Simulation summary

Crystal	Symmetry	Case	Functional	Result
thallium bismuth telluride	R-3m, No. 166	-	LDA	volume 33 Å³ per atom
TaMoC₂	P4/mmm, No. 123	in the ZrTaC₂ lattice	SevenNet-0 (machine-learned potential)	bulk modulus 199 GPa